Formula  System  Method  Remark  Isotropic hyperfine constant a_iso of ¹³⁹La [MHz]  Axial component T of the ¹³⁹La A-tensor (A∥ = a_iso + 2T) [MHz]
hexagonal lanthanum sesquioxide  zirconium-hydrogen pair (Zr_La–Hᵢ), charge +1, spin 1/2, about C1 symmetry, nucleus: La with 7 O at 2.35 to 2.73 Å, 3.44 Å from the atom with the most spin  DD-PBE0 on HSE06 geometries  hardly checked against measurements for such a metal; this charge is never the stable one; the isotropic part lacks core polarization  51.5  4.95
monoclinic zirconium(IV) oxide  lanthanum-lanthanum pair (La_Zr–La_Zr), charge -1, spin 1/2, about C1 symmetry, nucleus: La with 7 O at 2.21 to 2.54 Å, part of the defect, 2.54 Å from the atom with the most spin  DD-PBE0 on HSE06 geometries  this charge is never the stable one; the isotropic part lacks core polarization  20.6  14.5